crystal & system & theory & average DOS within approximately ±0.2 eV of the Fermi level [states/eV per atom] & total energy per atom referenced to zero strain [meV/atom] & average in-plane stress (tensile positive) [GPa] \\
\hline
delta′-dititanium nitride & (001)-plane biaxial strain: +1.5% & PBE & 0.484 & 7.401 & 6.048 \\